Computed values

CrPd4 (space group I4/m), (001)-oriented surface, 7.7 Å film / HSE06 (remark: not the ground state) / theoretical band gap: 0.0 eV
VNi2Al3 (space group P4/mmm) / PBEsol / theoretical band gap: 0.0 eV
TiCu7Au2 (space group C2/m) / SG4 / theoretical band gap: 0.0 eV
Ga2BAs3 (space group I-4m2), (100)-oriented surface, 9.4 Å film / LDA / theoretical band gap: 0.0 eV
TaRhCuGa (space group F-43m) / HSE06 / theoretical band gap: 0.4 eV
HfTa4Si3 (space group I4/mcm) / HSE06 / theoretical band gap: 0.0 eV
Ge4C (space group C2/m), (110)-oriented surface, 14.4 Å film / HSE06 / theoretical band gap: 0.3 eV
BSe (space group P-3m1), sheet, 3 layers / LDA+SOC / theoretical band gap: 2.1 eV
Ag8P (space group I4/mmm) / r2SCAN / theoretical band gap: 0.0 eV
CaZnPH (space group Cmc2_1) / HSE06 / theoretical band gap: 1.7 eV
La2CuZnSi2 (space group P-6m2), (11-20)-oriented surface, 8.3 Å film / optPBE-vdW / theoretical band gap: 0.0 eV
Hf2PbC MAX phase, (11-20)-oriented surface, 6.7 Å film / EV93 / theoretical band gap: 0.0 eV
Th2NBiO (space group I-4m2) / LAK / theoretical band gap: 0.7 eV
Ta2WMoC4 (space group P3m1), (11-20)-oriented surface, 7.4 Å film / HSE06 / theoretical band gap: 0.0 eV
In2GaAl2As5 (space group Imm2), (010)-oriented surface, 8.3 Å film / HSE06 / theoretical band gap: 1.6 eV
BaSrCa6Se8 (space group Imm2) / SOGGA / theoretical band gap: 1.8 eV
RuPt3 (space group P4/mmm), (110)-oriented surface, 9.7 Å film / HSE06 / theoretical band gap: 0.0 eV
Mg3La4Co2 (space group P2/m), (110) surface, 13.2 Å film / HSE06 / theoretical band gap: 0.0 eV
SrMg2InSn (space group I4mm) / AM05 / theoretical band gap: 0.0 eV
Ba2SrCaO4 (space group P4/mmm) / r2SCAN / theoretical band gap: 2.6 eV
MgAg3Zn3 (space group P6_3/m), (0001)-oriented surface, 9.0 Å film / HSE12 / theoretical band gap: 0.0 eV
RuRh4Al5 (space group P4/mmm), (101) surface, 8.7 Å film / HSE06 / theoretical band gap: 0.0 eV
CrN (space group P6_3/mmc) / LDA / theoretical band gap: 0.0 eV
MgLaPd2Al (space group P4/nmm), (100)-oriented surface, 10.7 Å film / HISS / theoretical band gap: 0.0 eV